Computed values

At the r2SCAN+rVV10 level, H2 adsorbed on Si(100)-(2×1), with one H on each dimer atom, carrying the product of Si-H* + Ru(EtCp)(dmpd) → Si-Ru(EtCp)* + Hdmpd (1.18 nm² cell) (remark: the reference surface relaxed to a lower form) shows a nearest-neighbour distance from the molecule's H to surface Si of 3.49 Å.